Within r2SCAN+rVV10, the (001) surface of YScO2(O2) in Cm (remark: may be polar) is found to have a specific surface energy of 1.68 J/m^2.